Simulation summary

La at an Ni site in a-Ni$_{50}$Zr$_{50}$, mean over sites by PBEsol on r²SCAN geometries (remark: not checked against measurements; a learned potential made the glass; only 1 site gave a value; sites were chosen for an easy hop of the host's atom) => barrier to jump into a neighbouring Ni vacancy 0.15 eV